DFT results

When the dissociation of adsorbed Al(N(CH₃)₂)2(Cp) into adsorbed Al(N(CH₃)₂)2 and adsorbed Cp on Al/Ir-terminated IrAl(110) is calculated with harmonic transition-state theory on r2SCAN+rVV10//rev-vdW-DF2 (remark: the same calculation in rev-vdW-DF2 missed its lab check on barriers; the barrier may be too low, as DFT didn't follow the whole path), the log10 of the forward rate constant in s⁻¹ at 200 °C is 7.0, the log10 of the forward rate constant in s⁻¹ at 300 °C is 8.2, the log10 of the forward rate constant in s⁻¹ at 400 °C is 9.0, the lg(k_rev/s⁻¹) at 300 °C, site-normalised, unit coverages is 6.3 and the log10 of the reaction probability per gas-surface collision at 300 °C is 0.0.
We ran r2SCAN+rVV10 on isolated Li atom on defective free-standing ML 1T-PtS₂ (one V_S, upper S sublayer) (at the transition state for passing through) and found that its height relative to the layer mid-plane (negative below) is -0.20 Å, its Bader charge of Li is 0.83 e, its Hirshfeld atomic spin moment, Li is 0.02 Bohr magnetons, its total magnetization is 1 Bohr magnetons, its shortest Li-Pt distance is 2.20 Å and its shortest Li-S distance is 2.29 Å.